Relaxed structures from a DFT study of a neutral N atom on Si's site in clean Si(111)-2×2 with adatoms

They can include metastable forms and reference structures, such as a clean host or a free molecule. Learned potentials proposed many of the starting structures, and made any amorphous part.

A slab (H12NSi122, net moment 1 μB), relaxed in r2SCAN+rVV10 with the first 36 atoms held:
135
Lattice="13.3149 0 0 6.6575 11.5311 0 0 0 30" pbc="T T F"
H 4.438 0 6
H 11.096 0 6
H 1.11 1.922 6
H 7.767 1.922 6
H 4.438 3.844 6
H 11.096 3.844 6
H 7.767 5.766 6
H 14.425 5.766 6
H 4.438 7.687 6
H 11.096 7.687 6
H 7.767 9.609 6
H 14.425 9.609 6
Si 4.438 0 7.49
Si 11.096 0 7.49
Si 1.11 1.922 7.49
Si 7.767 1.922 7.49
Si 4.438 3.844 7.49
Si 11.096 3.844 7.49
Si 7.767 5.766 7.49
Si 14.425 5.766 7.49
Si 4.438 7.687 7.49
Si 11.096 7.687 7.49
Si 7.767 9.609 7.49
Si 14.425 9.609 7.49
Si 0 0 8.275
Si 6.657 0 8.275
Si 3.329 1.922 8.275
Si 9.986 1.922 8.275
Si 6.658 3.844 8.275
Si 13.315 3.844 8.275
Si 3.329 5.766 8.275
Si 9.986 5.766 8.275
Si 6.657 7.687 8.275
Si 13.315 7.687 8.275
Si 9.986 9.609 8.275
Si 16.644 9.609 8.275
Si 0.002 0.005 10.612
Si 6.666 0.002 10.612
Si 3.317 1.925 10.612
Si 13.309 3.837 10.612
Si 16.641 5.763 10.623
Si 6.667 7.671 10.612
Si 13.318 7.699 10.612
Si 9.989 9.611 10.623
Si 16.638 9.61 10.612
Si 9.963 1.961 10.668
Si 6.705 3.851 10.655
Si 9.956 5.728 10.654
Si 5.547 1.933 11.336
Si 12.196 5.772 11.335
Si 5.553 9.601 11.339
Si 2.218 0.001 11.402
Si 8.886 0.006 11.399
Si 12.196 1.917 11.399
Si 15.524 3.843 11.403
Si 5.548 5.753 11.398
Si 8.887 7.681 11.398
Si 15.534 7.689 11.402
Si 12.211 9.617 11.403
Si 8.875 3.847 11.673
Si 8.883 0.1 13.744
Si 5.638 1.979 13.652
Si 12.115 1.966 13.744
N 8.873 3.851 13.702
Si 5.639 5.701 13.744
Si 12.11 5.716 13.651
Si 8.886 7.576 13.744
Si 5.557 9.593 13.66
Si 2.215 0.006 13.753
Si 15.514 3.837 13.755
Si 15.531 7.694 13.753
Si 12.221 9.623 13.755
Si 7.895 2.196 14.361
Si 10.794 3.87 14.361
Si 7.924 5.494 14.433
Si 4.495 0.072 14.477
Si 4.449 3.812 14.479
Si 14.333 5.752 14.477
Si 4.496 7.669 14.479
Si 11.118 7.662 14.479
Si 7.754 9.55 14.479
Si 17.773 11.496 14.476
Si 14.365 1.936 14.555
Si 14.442 9.668 14.555
Si 7.718 1.983 16.732
Si 11.067 3.917 16.732
Si 4.478 0.079 16.819
Si 4.484 3.773 16.828
Si 7.806 5.698 16.829
Si 14.335 5.77 16.819
Si 11.133 7.612 16.828
Si 4.485 7.743 16.822
Si 7.695 9.597 16.822
Si 17.793 11.462 16.825
Si 14.412 1.924 16.916
Si 14.429 9.621 16.916
Si 9.986 1.922 17.245
Si 16.637 5.759 17.234
Si 9.995 9.611 17.234
Si 6.68 0.035 17.671
Si 3.315 1.927 17.732
Si 6.672 3.846 17.735
Si 13.273 3.842 17.671
Si 9.977 5.753 17.735
Si 6.688 7.634 17.667
Si 13.317 7.702 17.732
Si 16.643 9.604 17.728
Si 6.662 11.529 17.728
Si 9.984 1.926 19.516
Si 3.33 5.76 19.508
Si 9.991 9.606 19.509
Si 6.595 0.144 20.089
Si 3.472 1.922 20.128
Si 6.589 3.709 20.133
Si 13.221 3.97 20.089
Si 10.137 5.758 20.134
Si 13.243 7.563 20.128
Si 6.607 7.775 20.085
Si 16.788 9.602 20.124
Si 6.591 11.402 20.124
Si 8.936 0.094 20.631
Si 12.095 1.918 20.631
Si 15.573 3.934 20.617
Si 5.435 5.751 20.633
Si 15.589 7.586 20.64
Si 8.945 7.778 20.633
Si 12.108 9.621 20.617
Si 8.937 11.433 20.64
Si 8.933 3.745 20.654
Si 5.551 1.912 21.241
Si 12.212 5.758 21.241
Si 5.568 9.574 21.191
Si 9.99 1.914 21.921
Si 16.632 5.756 21.916
Si 10 9.615 21.916

A slab (H12NSi122, net moment 1 μB), relaxed in r2SCAN+rVV10 with the first 36 atoms held:
135
Lattice="13.3149 0 0 6.6575 11.5311 0 0 0 30" pbc="T T F"
H 4.438 0 6
H 11.096 0 6
H 1.11 1.922 6
H 7.767 1.922 6
H 4.438 3.844 6
H 11.096 3.844 6
H 7.767 5.766 6
H 14.425 5.766 6
H 4.438 7.687 6
H 11.096 7.687 6
H 7.767 9.609 6
H 14.425 9.609 6
Si 4.438 0 7.49
Si 11.096 0 7.49
Si 1.11 1.922 7.49
Si 7.767 1.922 7.49
Si 4.438 3.844 7.49
Si 11.096 3.844 7.49
Si 7.767 5.766 7.49
Si 14.425 5.766 7.49
Si 4.438 7.687 7.49
Si 11.096 7.687 7.49
Si 7.767 9.609 7.49
Si 14.425 9.609 7.49
Si 0 0 8.275
Si 6.657 0 8.275
Si 3.329 1.922 8.275
Si 9.986 1.922 8.275
Si 6.658 3.844 8.275
Si 13.315 3.844 8.275
Si 3.329 5.766 8.275
Si 9.986 5.766 8.275
Si 6.657 7.687 8.275
Si 13.315 7.687 8.275
Si 9.986 9.609 8.275
Si 16.644 9.609 8.275
Si 6.676 0 10.611
Si 13.316 0.01 10.612
Si 3.311 1.918 10.607
Si 13.324 3.837 10.613
Si 6.656 3.852 10.619
Si 16.637 5.771 10.619
Si 6.677 7.672 10.611
Si 13.317 7.693 10.612
Si 10 9.611 10.621
Si 16.648 9.608 10.61
Si 9.954 1.982 10.695
Si 9.945 5.706 10.682
Si 5.535 1.923 11.324
Si 12.203 5.76 11.344
Si 5.564 9.602 11.339
Si 8.901 0.005 11.391
Si 12.206 1.928 11.411
Si 2.224 3.844 11.406
Si 5.538 5.765 11.39
Si 8.902 7.681 11.391
Si 15.538 7.694 11.404
Si 12.223 9.616 11.402
Si 8.879 11.526 11.401
Si 8.756 3.844 11.703
N 8.401 3.843 13.519
Si 5.6 1.946 13.639
Si 8.926 0.159 13.73
Si 5.613 5.737 13.735
Si 12.29 5.786 13.662
Si 8.929 7.517 13.73
Si 5.61 9.61 13.66
Si 12.291 1.908 13.759
Si 2.247 3.839 13.76
Si 15.607 7.749 13.756
Si 12.272 9.61 13.754
Si 8.944 11.485 13.752
Si 7.84 2.261 14.277
Si 7.88 5.416 14.343
Si 4.534 0.034 14.478
Si 4.481 3.815 14.477
Si 14.47 5.802 14.501
Si 4.541 7.71 14.485
Si 11.166 7.651 14.486
Si 7.809 9.513 14.473
Si 17.822 11.513 14.482
Si 1.185 1.89 14.574
Si 11.347 3.879 14.557
Si 14.496 9.706 14.551
Si 7.801 2.025 16.682
Si 4.56 0.078 16.819
Si 4.554 3.775 16.829
Si 7.891 5.66 16.775
Si 14.429 5.777 16.849
Si 11.211 7.613 16.835
Si 4.569 7.751 16.828
Si 7.772 9.591 16.815
Si 17.867 11.47 16.829
Si 1.194 1.914 16.94
Si 11.258 3.915 16.869
Si 14.508 9.629 16.911
Si 10.073 1.942 17.227
Si 10.072 9.613 17.234
Si 3.414 5.768 17.255
Si 6.775 0.059 17.64
Si 6.787 7.613 17.639
Si 3.408 1.921 17.748
Si 6.744 3.849 17.733
Si 10.056 5.752 17.725
Si 13.398 7.711 17.738
Si 16.723 9.61 17.73
Si 6.74 11.523 17.729
Si 13.433 3.839 17.778
Si 10.077 1.93 19.505
Si 3.413 5.757 19.53
Si 10.076 9.612 19.508
Si 6.688 0.158 20.064
Si 3.571 1.922 20.145
Si 6.672 3.71 20.132
Si 10.216 5.762 20.126
Si 13.331 7.572 20.136
Si 6.701 7.771 20.063
Si 16.874 9.605 20.125
Si 6.676 11.402 20.125
Si 13.345 3.968 20.173
Si 9.023 0.097 20.624
Si 12.179 1.917 20.64
Si 9.017 3.748 20.644
Si 5.534 5.757 20.636
Si 15.679 7.591 20.65
Si 9.033 7.782 20.632
Si 12.195 9.634 20.602
Si 9.022 11.438 20.645
Si 2.375 3.937 20.675
Si 5.653 1.909 21.249
Si 12.286 5.776 21.246
Si 5.659 9.563 21.179
Si 10.06 1.915 21.912
Si 3.439 5.777 21.938
Si 10.088 9.621 21.912

A slab (H12NSi122, net moment 1 μB), relaxed in r2SCAN+rVV10 with the first 36 atoms held:
135
Lattice="13.3149 0 0 6.6575 11.5311 0 0 0 30" pbc="T T F"
H 4.438 0 6
H 11.096 0 6
H 1.11 1.922 6
H 7.767 1.922 6
H 4.438 3.844 6
H 11.096 3.844 6
H 7.767 5.766 6
H 14.425 5.766 6
H 4.438 7.687 6
H 11.096 7.687 6
H 7.767 9.609 6
H 14.425 9.609 6
Si 4.438 0 7.49
Si 11.096 0 7.49
Si 1.11 1.922 7.49
Si 7.767 1.922 7.49
Si 4.438 3.844 7.49
Si 11.096 3.844 7.49
Si 7.767 5.766 7.49
Si 14.425 5.766 7.49
Si 4.438 7.687 7.49
Si 11.096 7.687 7.49
Si 7.767 9.609 7.49
Si 14.425 9.609 7.49
Si 0 0 8.275
Si 6.657 0 8.275
Si 3.329 1.922 8.275
Si 9.986 1.922 8.275
Si 6.658 3.844 8.275
Si 13.315 3.844 8.275
Si 3.329 5.766 8.275
Si 9.986 5.766 8.275
Si 6.657 7.687 8.275
Si 13.315 7.687 8.275
Si 9.986 9.609 8.275
Si 16.644 9.609 8.275
Si 13.316 0.011 10.61
Si 9.977 1.922 10.623
Si 13.316 3.834 10.61
Si 3.333 5.758 10.623
Si 9.976 5.77 10.61
Si 6.665 7.682 10.61
Si 13.323 7.694 10.61
Si 9.991 9.618 10.623
Si 16.634 9.606 10.61
Si 6.638 0.034 10.659
Si 3.367 1.922 10.659
Si 6.638 3.811 10.659
Si 12.205 5.766 11.336
Si 5.548 9.61 11.336
Si 2.218 0.013 11.395
Si 12.198 1.922 11.401
Si 2.217 3.831 11.395
Si 8.866 3.852 11.395
Si 5.56 5.761 11.395
Si 8.88 7.694 11.401
Si 15.538 7.681 11.4
Si 12.217 9.615 11.395
Si 15.523 11.524 11.395
Si 5.547 1.923 11.644
N 5.547 1.923 13.634
Si 8.779 0.036 13.738
Si 2.298 0.066 13.738
Si 2.298 3.778 13.738
Si 8.78 3.809 13.738
Si 5.566 5.664 13.738
Si 12.205 5.766 13.656
Si 5.548 9.609 13.656
Si 12.223 9.711 13.738
Si 12.198 1.923 13.751
Si 8.879 7.694 13.751
Si 15.538 7.681 13.751
Si 4.607 0.292 14.361
Si 7.43 1.922 14.361
Si 4.607 3.552 14.36
Si 11.056 3.86 14.471
Si 14.431 5.723 14.471
Si 4.473 7.661 14.471
Si 11.129 7.715 14.471
Si 7.773 9.652 14.471
Si 17.713 11.516 14.471
Si 14.42 1.922 14.554
Si 7.769 5.769 14.554
Si 14.427 9.605 14.554
Si 4.517 0.137 16.733
Si 7.609 1.922 16.733
Si 4.517 3.707 16.733
Si 11.119 3.907 16.815
Si 14.358 5.754 16.814
Si 11.139 7.636 16.814
Si 4.481 7.739 16.814
Si 7.7 9.621 16.815
Si 17.776 11.468 16.814
Si 1.116 1.922 16.92
Si 7.764 5.76 16.92
Si 14.421 9.615 16.92
Si 9.931 1.921 17.165
Si 3.357 5.717 17.165
Si 10.014 9.657 17.165
Si 6.655 0.005 17.727
Si 13.311 0.01 17.721
Si 3.334 1.922 17.727
Si 6.655 3.839 17.727
Si 13.31 3.835 17.721
Si 9.98 5.774 17.721
Si 6.668 7.687 17.721
Si 13.325 7.689 17.721
Si 16.638 9.601 17.72
Si 9.958 1.926 19.459
Si 3.34 5.746 19.459
Si 9.997 9.636 19.459
Si 6.58 0.135 20.118
Si 3.483 1.925 20.118
Si 6.578 3.712 20.118
Si 13.238 3.969 20.118
Si 10.132 5.772 20.117
Si 13.244 7.561 20.117
Si 6.588 7.817 20.118
Si 16.789 9.608 20.117
Si 19.894 11.409 20.117
Si 8.927 0.098 20.615
Si 12.069 1.923 20.585
Si 8.925 3.751 20.615
Si 2.277 3.937 20.615
Si 5.439 5.762 20.615
Si 15.6 7.573 20.585
Si 8.944 7.806 20.586
Si 12.096 9.615 20.615
Si 8.933 11.443 20.615
Si 12.205 5.767 21.234
Si 5.547 9.61 21.234
Si 5.548 1.923 21.253
Si 9.968 1.923 21.884
Si 3.336 5.753 21.884
Si 9.994 9.625 21.884

A slab (H12NSi122, net moment 1 μB), relaxed in r2SCAN+rVV10 with the first 36 atoms held:
135
Lattice="13.3149 0 0 6.6575 11.5311 0 0 0 30" pbc="T T F"
H 4.438 0 6
H 11.096 0 6
H 1.11 1.922 6
H 7.767 1.922 6
H 4.438 3.844 6
H 11.096 3.844 6
H 7.767 5.766 6
H 14.425 5.766 6
H 4.438 7.687 6
H 11.096 7.687 6
H 7.767 9.609 6
H 14.425 9.609 6
Si 4.438 0 7.49
Si 11.096 0 7.49
Si 1.11 1.922 7.49
Si 7.767 1.922 7.49
Si 4.438 3.844 7.49
Si 11.096 3.844 7.49
Si 7.767 5.766 7.49
Si 14.425 5.766 7.49
Si 4.438 7.687 7.49
Si 11.096 7.687 7.49
Si 7.767 9.609 7.49
Si 14.425 9.609 7.49
Si 0 0 8.275
Si 6.657 0 8.275
Si 3.329 1.922 8.275
Si 9.986 1.922 8.275
Si 6.658 3.844 8.275
Si 13.315 3.844 8.275
Si 3.329 5.766 8.275
Si 9.986 5.766 8.275
Si 6.657 7.687 8.275
Si 13.315 7.687 8.275
Si 9.986 9.609 8.275
Si 16.644 9.609 8.275
Si 0.006 0.009 10.611
Si 9.973 1.914 10.623
Si 6.661 3.85 10.622
Si 13.312 3.825 10.607
Si 3.328 5.75 10.623
Si 9.984 5.768 10.607
Si 6.66 7.687 10.607
Si 13.319 7.698 10.611
Si 9.984 9.606 10.624
Si 16.628 9.597 10.608
Si 6.623 0.055 10.683
Si 3.393 1.92 10.683
Si 12.209 5.758 11.335
Si 18.854 9.609 11.335
Si 2.223 0.001 11.406
Si 12.193 1.912 11.401
Si 2.212 3.817 11.387
Si 8.878 3.854 11.389
Si 5.556 5.772 11.389
Si 8.873 7.681 11.402
Si 15.531 7.672 11.401
Si 12.204 9.613 11.406
Si 15.514 11.512 11.387
Si 5.604 2.02 11.668
N 5.776 2.317 13.48
Si 8.709 0.031 13.725
Si 2.329 3.714 13.725
Si 8.818 3.815 13.734
Si 5.551 5.701 13.735
Si 12.218 5.672 13.655
Si 18.776 9.573 13.655
Si 12.186 1.873 13.752
Si 15.5 7.646 13.752
Si 8.858 7.655 13.753
Si 12.188 9.532 13.753
Si 8.818 11.478 13.753
Si 7.395 1.996 14.291
Si 4.688 3.559 14.29
Si 11.065 3.804 14.478
Si 14.44 5.659 14.469
Si 4.418 7.641 14.478
Si 11.108 7.574 14.481
Si 7.662 9.563 14.481
Si 11.005 11.374 14.54
Si 17.653 11.492 14.469
Si 1.095 1.876 14.558
Si 7.754 5.744 14.554
Si 14.392 9.574 14.558
Si 7.551 1.884 16.687
Si 4.512 3.637 16.687
Si 4.444 0.011 16.85
Si 11.088 3.847 16.822
Si 14.335 5.697 16.813
Si 11.114 7.556 16.825
Si 4.444 7.683 16.822
Si 7.644 9.561 16.825
Si 17.738 11.42 16.813
Si 1.085 1.87 16.923
Si 7.736 5.714 16.923
Si 14.391 9.563 16.923
Si 9.878 1.867 17.157
Si 3.336 5.644 17.157
Si 9.949 9.546 17.212
Si 3.303 1.873 17.721
Si 6.626 3.79 17.723
Si 13.28 3.781 17.724
Si 9.949 5.709 17.735
Si 6.626 7.627 17.735
Si 13.301 7.631 17.724
Si 16.606 9.549 17.724
Si 13.284 11.485 17.721
Si 19.929 11.491 17.724
Si 9.925 1.869 19.448
Si 3.305 5.69 19.448
Si 9.954 9.562 19.502
Si 6.545 0.08 20.118
Si 3.452 1.867 20.118
Si 6.543 3.653 20.115
Si 13.205 3.914 20.12
Si 10.1 5.714 20.133
Si 13.212 7.504 20.121
Si 6.552 7.76 20.133
Si 16.758 9.552 20.12
Si 19.86 11.353 20.12
Si 8.89 0.038 20.612
Si 12.034 1.867 20.578
Si 8.888 3.696 20.616
Si 2.242 3.876 20.613
Si 5.408 5.703 20.616
Si 15.568 7.516 20.578
Si 8.902 7.735 20.634
Si 12.059 9.556 20.622
Si 8.899 11.382 20.622
Si 12.177 5.71 21.243
Si 18.826 9.559 21.244
Si 5.515 1.868 21.256
Si 9.926 1.867 21.865
Si 3.307 5.689 21.866
Si 9.955 9.559 21.922
